Crystal; Space group; Theory; Result
K3CuS2; R-3c; r2SCAN+rVV10; "ab-plane hole mass 35 m_e; effective hole mass along the crystallographic c axis 5.9 m_e"
monoclinic Tl₂AcSbTe₄; P2/m, #10; r2SCAN+rVV10; "mh* (3° from c*) 0.25 m_e; hole effective mass along the b axis 0.30 m_e; mh* (3° from a) 0.34 m_e"
K2LaBiS4; P2/m; r2SCAN+rVV10; "hole mass along the a-axis 0.46 m_e; hole effective mass along the b axis 4.3 m_e"
orthorhombic BiGa₂SbO₈; Cmmm, #65; DFT-r2SCAN; "hole mass along the a-axis 1.2 m_e; hole effective mass along the b axis 1.7 m_e; effective hole mass along the crystallographic c axis 2.0 m_e"
orthorhombic MnWO₃Cl₂; Cmcm, #63; r2SCAN+U; hole mass along the a-axis 0.93 m_e
monoclinic Ca₄AsBr₅; C2/m, #12; r2SCAN+rVV10; "hole effective mass along the b axis 0.34 m_e; effective mass of holes at 4° to the c-axis 5.5 m_e; valence-band hole effective mass at an angle of 4° to the reciprocal axis a* 24 m_e"
Sr4Mn3O8Cl2; I4/mmm; r2SCAN+U; ab-plane hole mass 3.3 m_e
monoclinic Cs₂TeS₄; C2/m, #12; r2SCAN+rVV10; "effective hole mass along the crystallographic c axis 0.51 m_e; hole effective mass along the b axis 1.2 m_e; mh* normal to the bc plane 18 m_e"
PdAl2Cl8; P21/c; r2SCAN+rVV10; "hole effective mass along the b axis 5.1 m_e; mh* (28° from a) 17 m_e"
orthorhombic Al₅O₃N₃; Pmm2, #25; DFT-r2SCAN; hole mass along the a-axis 0.92 m_e
monoclinic C₁₁H₁₄N₂O₂; C2/c, #15; r2SCAN+rVV10; "effective mass of holes at 4° to the c-axis 6.2 m_e; valence-band hole effective mass at an angle of 4° to the reciprocal axis a* 40 m_e"
orthorhombic SrMg₁₄MnO₁₆; Pmmm, #47; r2SCAN+U; "hole mass along the a-axis 2.8 m_e; hole effective mass along the b axis 46 m_e"
monoclinic K₂AcNpS₄; P2/m, #10; r2SCAN+rVV10; "hole effective mass along the b axis 1.9 m_e; mh* along [101] 2.8 m_e"
monoclinic CsRb₂K₂P₄; C2/m, #12; r2SCAN+rVV10; "effective mass of holes at 5° to the c-axis 1.0 m_e; hole effective mass along the b axis 2.2 m_e; valence-band hole effective mass at an angle of 5° to the reciprocal axis a* 5.5 m_e"
rhombohedral Cs₃Y₃ZrSe₈; R3̄m, #166; r2SCAN+rVV10; "ab-plane hole mass 0.50 m_e; effective hole mass along the crystallographic c axis 10 m_e"
monoclinic C₁₇H₁₅CdNO₆; C2/c, #15; r2SCAN+rVV10; mh* (5° from a) 8.1 m_e
monoclinic Tl₂IrI₂Br₄; C2/m, #12; r2SCAN+rVV10; "hole effective mass along the b axis 0.69 m_e; mh* (3° from c*) 1.4 m_e; mh* (3° from a) 13 m_e"
tetragonal Sr₂Ca₂Bi₂O; I4/mmm, #139; r2SCAN+rVV10; "ab-plane hole mass 0.24 m_e; effective hole mass along the crystallographic c axis 2.0 m_e"
monoclinic ordered CaSn₀.₅Ge₀.₅Te₂; P2/m, #10; r2SCAN+rVV10; "hole effective mass along the b axis 0.35 m_e; valence-band hole effective mass at an angle of 14° to the reciprocal axis a* 0.38 m_e; effective mass of holes at 14° to the c-axis 0.52 m_e"
triclinic C₆H₁₀Br₂HgN₂S₄; P1̄, #2; r2SCAN+rVV10; "effective hole mass at 14 degrees from the direction perpendicular to the a–c plane 5.9 m_e; mh* (10° from a) 10 m_e; mh* (14° from c*) 16 m_e"
monoclinic Ti₃OCl₇; Cm, #8; r2SCAN+U+rVV10; "hole mass along the a-axis 8.3 m_e; hole effective mass along the b axis 19 m_e"
trigonal MnSnTeO₆; P3̄1c, #163; r2SCAN+U; "ab-plane hole mass 14 m_e; effective hole mass along the crystallographic c axis 24 m_e"
rhombohedral Rb₂K₂HgP₂; R3̄m, #166; r2SCAN+rVV10; "ab-plane hole mass 2.4 m_e; effective hole mass along the crystallographic c axis 2.7 m_e"
orthorhombic NaPdSnO₄; Imma, #74; DFT-r2SCAN; "hole mass along the a-axis 3.4 m_e; hole effective mass along the b axis 11 m_e; effective hole mass along the crystallographic c axis 21 m_e"